First-principles data

At the PBEsol level, TiV$_{2}$MoO$_{6}$ (R3, #146) shows a net spin moment of 0.21 Bohr magnetons per atom.